{"formula": "BiVSiO6", "sg": "P-1", "xc": "r2SCAN+rVV10", "volume [Å³ per atom]": 14}
{"formula": "SrMn2P2 (strontium manganese phosphide)", "sg": "Pnma, #62", "xc": "HSE06", "calculated band gap [eV]": 1.7}